When one F atom captured by the N monovacancy in hexagonal VN (vanadium mononitride) (P-6m2) (F adjacent to 6 V and 8 N) is calculated with RPBE on rescaled r²SCAN geometries (remark: not checked against measurements), the binding energy E_b between the vacancy and the F interstitial (zero-point vibrations omitted, positive if binding is favourable) is 5.12 eV and the vacancy trap binding energy for the fluorine interstitial (attraction positive, r2SCAN ZPVE included) is 5.17 eV.